Calculations on nickel titanium fluoride (NiTiF₈) (C2/m) with r2SCAN+rVV10 yield a formation energy of -2.56 eV per atom.